Computed values

HfTe3 (P21/m) by optB86b-vdW -> calculated band-gap energy 0.00 eV
orthorhombic LaY₂Ge₄(112) surface (No. 71) by r²SCAN -> work function Φ 3.73 eV
Ca4Nb2O9 (P21/c) by HSE (remark: without LO-TO splitting) -> highest phonon wavenumber at q = 0 (without LO–TO splitting) 815 1/cm
monoclinic silicon ditelluride (SiTe₂) (No. 15), temperature: 600, bands: hse06, carriers: holes, doping: 19 by perturbation theory (r2SCAN) -> ε∞ used in AMSET 9.2
orthorhombic CuGa₃P₂Se₂ (No. 35) by HSE -> volume per atom 21.2 Å³/atom
tetragonal rubidium tetraperoxotantalate (Rb₃Ta(O₂)₄) (No. 121) by r²SCAN -> E_f -1.56 eV per atom
tetragonal HgAl₂S₄ (No. 82) by TASK -> calculated Eg^dir − Eg (TASK) 0.11 eV
rhombohedral BiSbTe₃ (No. 160) by r2SCAN+rVV10 -> bulk modulus 30 GPa